transition-state theory on PBEsol with r2SCAN+rVV10's prefactor run on Sb monomer on bare InP(110) (remark: the same calculation in r2SCAN+rVV10 missed its lab check on barriers) finished: single-path hopping rate in the most favorable direction at 25 °C = 2.3e+08 s⁻¹, single-path hopping rate in the most favorable direction at 100 °C = 1.4e+09 s⁻¹, single-path hopping rate in the most favorable direction at 250 °C = 1.2e+10 s⁻¹, single-path hopping rate in the most favorable direction at 400 °C = 3.7e+10 s⁻¹
ωB97X-D3(BJ) run on vapor-phase conversion of Rh(CH₂CHCH₂)(CO)₂ and SiCl(CH₃)₃ into RhCl(CO)₂ and Si(CH₂CHCH₂)(CH₃)₃ by exchange of ligands finished: entropy of reaction at 298 K and 1 bar = 32.9 J/(mol K), zero-point energy difference (products minus reactants) = -2.0 kJ/mol
rev-vdW-DF2 run on one Sc atom filling a single Al vacancy in the top atomic layer of the Al-terminated (110) facet of Al₃Ti (remark: this method missed its lab check on pure metals) finished: formation energy of substitutional Sc on the Al site (referenced to the elemental solids) = 0.41 eV, impurity segregation energy, E(this site) − E(same site type 5.4 Å deep) = -0.58 eV
r²SCAN run on cubic CSi (space group F4̄3m), interstitial lithium at the 30° Shockley partial with an silicon core, Burgers vector 1/6⟨112⟩, line along ⟨110⟩, glide plane (111), core structure: glide set, with its core atoms paired along the line, one defect per 12.3 Å of line finished: distance between lithium and its closest atom in the bulk, charge +1 = 1.89 Å, Löwdin atomic charge on Li in the bulk (q = +1) = 0.78 e
RPBE//rev-vdW-DF2 run on HCOOH(a) → HCOO(a) + H(a) on Ru(0001) precovered with 1.3 2,3-dimethylbutadiene/nm², 1.59 nm² cell, dmbd: 2,3-dimethylbutadiene (remark: any barrier to entering the layer is left out) finished: apparent activation energy relative to the gas-phase reactant = 0.18 eV
optB88-vdW//rev-vdW-DF2 run on Si(CH₃)₂(N(C(CH₃)(NCH₃))(CH₃))* → Si(CH₃)(N(C(CH₃)(NCH₃))(CH₃))* + CH₃* on the (0001) surface of cobalt (remark: the same calculation in rev-vdW-DF2 missed its lab check) finished: forward barrier E_a,fwd, referenced to the adsorbed reactant = 0.76 eV
PBEsol ΔSCF on r2SCAN+rVV10 geometries run on zinc-blende ZnS(110) with mixed molecular and dissociated H₂S, one per top Zn, one third as SH and H, Cl atom (bonded to Zn of the surface; accepting 2 H bonds from S) of reacted HCl (split into Cl (on Zn) and H (on S)), surface coverage 0.82 nm⁻² (remark: its lab check passed, but had no case like this; the surface is metastable, as it has a lower form; other products may be lower) finished: BE(Cl 2p3/2) relative to E_vac of the surface prior to adsorption (single-line experimental calibration) = 202.91 eV
r2SCAN on HSE06 geometries run on orthorhombic N₂OSi₂ (space group Cmc2₁), N-on-O antisite adjacent to an Al-on-Si substitution (N(O)–Al(Si)), charge 0, spin 1, about C1 symmetry, nucleus: N with 3 Si at 1.70 to 1.74 Å, 2.73 Å from the atom with the most spin (remark: in a test radical the isotropic part was over 25% off the all-electron value) finished: isotropic hyperfine parameter A_iso of ¹⁴N = 4.32 MHz, axial part b of the ¹⁴N hyperfine interaction (A∥ = a_iso + 2b) = 2.24 MHz
HSE06 on r2SCAN geometries run on amorphous Ga-Zn oxide (Ga:Zn = 1:2), H atom (neighbours Zn at 1.67 Å (which has 3 O), Zn at 1.76 Å (3 O); nearest O at 2.72 and 2.75 Å) at interstitial H (charge -1; as H on metal; nearest metals Zn at 1.7 Å, Zn at 1.8 Å, Zn at 2.7 Å, Zn at 3.0 Å and Zn at 3.3 Å) (remark: such values missed their lab check, which had only other elements; a learned potential made the glass; usually not the lowest form at this charge; includes a lasting rearrangement of the glass) finished: ²H C_Q = 0.074 MHz, quadrupole asymmetry parameter η = 0.09
PBEsol run on rhombohedral AlLaO₃, Li interstitial migration, path: the lowest for long-range travel, charge +1 (remark: not checked against measurements) finished: migration energy = 0.57 eV
r2SCAN+rVV10//rev-vdW-DF2 run on PH₂* → PH* + H* on the Al-terminated Ni₂Al₃(101̄1) surface (remark: not checked against measurements) finished: ΔE_r (each adsorbed species calculated separately) = -0.48 eV
r2SCAN+rVV10 run on β-ZrF4(100) with one added ZrF4 unit, reaction Zr* + 4 F* + 4 CH3COOH(g) → Zr(CH3COO)4(g) + 4 HF(g) at the added Zr atom (originally bonded to 6 F), 1.54 nm² cell (remark: this method missed its lab check on which materials etch) finished: energy of the overall reaction per atom removed = 2.41 eV